## InAl2PAs2 [Imm2], at 1 GPa
PET-MAD-S 1.6+D3(BJ) (machine-learned potential) results
mean lattice thermal conductivity at 300 K: 26.10 W/(m K)
mean lattice thermal conductivity at 300 K with a single isotope of each element: 26.14 W/(m K)

## tetragonal BeZnS2 [No. 115]
GGA-PBEsol results
remark: doubtful: two programs disagree under PBEsol
mean lattice thermal conductivity at 300 K: 29.41 W/(m K)
mean lattice thermal conductivity at 300 K with a single isotope of each element: 32.60 W/(m K)